Calculated properties

Q: What does optB88-vdW//rev-vdW-DF2 give for the reaction Si2H6* → 2 SiH3* on Mo(110) precovered with 10.7 O per nm² (1.12 nm² cell) (remark: the same calculation in rev-vdW-DF2 missed its lab check on clean surfaces' barriers; the layer rearranges into a higher form than its reference, and a lower one may exist; an adsorbed state may be short-lived; the layer has a lower arrangement that the search missed)?
A: The reverse activation barrier from the separately adsorbed products is 1.77 eV.

Q: What does B3LYP-D4/C-PCM give for the first intermediate in the aqueous cleavage of the Si-O bond of SiF3-OSiH3 (a cluster model of SiO2) by HF with HCl (3 further explicit waters, etchant at 1 mol/L, its parts already together, associative path; at this point: adduct)?
A: The Si-O distance (bond to the leaving group) is 1.672 Å.

Q: What does r2SCAN+rVV10 give for a C atom (in C11H20O2; bonded to 3 H and C; one of 6 alike) of reacted 2,2,6,6-tetramethyl-3,5-heptanedione (enol) (turned into C12H23O2 (with CH3 from the slab, on Si)) on amorphous SiO2 with a surface Si-CH3 density of 4.1 nm⁻² (coverage = 0.34/nm2) (remark: one small patch, and a learned potential made the glass; other products may be lower)?
A: The bond length C-H is 1.09 Å, the bond length C-C is 1.54 Å and the height above the adsorbate-free surface's top heavy atom is 0.7 Å.

Task: estimate the rev-vdW-DF2 result for adsorbed SiClI2 on the Ni-terminated (100) surface of δ-Ni2Si (axis convention b < a < c) (remark: a bond is so stretched that an adsorbate may be little more than its pieces; some starts fell apart, so it may be short-lived).
Answer: net Bader charge on the adsorbate 0.04 e, work function change on adsorption (one adsorbate per 1.05 nm²) -0.06 eV and highest harmonic wavenumber of the adsorbate 532 cm-1

Q: What does RPBE//rev-vdW-DF2 give for the reaction Ti(C6H6)2* → Ti(cyclo[CCHCHCHCHCH])(C6H6)* + H* on Si-terminated C54-TiSi2(111) (remark: this method puts whole depositions too far uphill)?
A: The reaction energy (each species adsorbed separately) is -0.19 eV.

Q: What does r2SCAN meta-GGA give for an O atom (bonded to 4 In; 2.94 Å from the defect) at an O vacancy (charge 0; the missing O was bonded to 2 In and 1 Ga; nearest metals In at 1.7 Å, In at 1.9 Å, Ga at 2.3 Å, In at 3.3 Å and In at 3.7 Å) in amorphous phase of In-Ga-Zn-O with 3:1:2 cation stoichiometry (remark: such values missed their lab check; a learned potential made the glass; it may ionize in a larger cell; the sign means little, as η is near 1)?
A: The quadrupole coupling C_Q of ¹⁷O is 1.91 MHz and the field-gradient asymmetry η is 1.

Task: estimate the rev-vdW-DF2 result for a 3-atom Ru cluster on monolayer h-BN (unreacted with the surface) (remark: the same calculation in r2SCAN+rVV10 missed its lab check).
Answer: energy of the heaped or upright form less the flat-lying form -0.83 eV

Task: estimate the scalar-relativistic ωB97M-V result for an isolated pair of neutral Rh and Lu atoms (lowest electronic state found, head-on collision, by centre-of-mass energy) (remark: not checked against measurements).
Answer: distance of closest approach (at 1 eV) 1.703 Å, distance of closest approach (at 3 eV) 1.652 Å, distance of closest approach (at 10 eV) 1.535 Å, distance of closest approach (at 30 eV) 1.369 Å, distance of closest approach (at 100 eV) 1.144 Å and distance of closest approach (at 300 eV) 0.932 Å